First-principles data

Within DFT-HSE06, the (100) face of monoclinic Gd₂O₃ (top layer GdO, then O, from the bulk band edges) is found to have an electron affinity of -0.13 eV. Measurements on Gd2O3 (Ia-3) find an electron affinity of 2.5 eV. The (111) face of Cs₂NaYCl₆ in #225 (top layer half a layer of Na, then CsCl₃, from the bulk band edges) was studied in DFT-HSE06, where its electron affinity equals 0.37 eV. The (210) surface of Pb2MgWO6 in Fm-3m (ending in half a plane of Pb2O2 over MgWO4, from the bulk band edges) was studied in DFT-r2SCAN, where its electron affinity equals 3.31 eV. The (001) face of CaLaCuSe₂S in #63 (top layer half a layer of CaCuS, then Se, from the bulk band edges) was studied in DFT-HSE06, where its electron affinity equals 3.91 eV. The (101) surface of TiSn2O6 in P42/mnm (ending in half a plane of Ti over O, from the bulk band edges) was studied in DFT-r2SCAN, where its electron affinity equals 5.30 eV. The (10-10) surface of BaZn2F6 in P-31m (ending in 2 F over Zn, from the bulk band edges) was studied in DFT-r2SCAN, where its electron affinity equals 2.66 eV. Within DFT-r2SCAN, the (210) face of rock-salt NaH (top layer half a layer of NaH, then NaH, from the bulk band edges) is found to have an electron affinity of 0.24 eV. The (101) face of Bi₂SeS₂ in #71 (top layer Bi, then S, from the bulk band edges) was studied in r2SCAN+rVV10, where its electron affinity equals 3.88 eV.